Calculated properties

1. CaRh2TlSi (I4mm), at 5 GPa: r2SCAN calculated band-gap energy 0.00 eV
2. FrCs3CuBr3 (Amm2): r2SCAN volume per atom 49.9 Å3/atom
3. ZrGe2 (P21/m): HISS+SOC electronic DOS in a window of about ±0.4 eV centered on the Fermi energy 0.233 states/eV per atom
4. RbKCaO2 (I4mm): MACE-MPA-0 (machine-learned potential) enthalpy of formation -1.44 eV/atom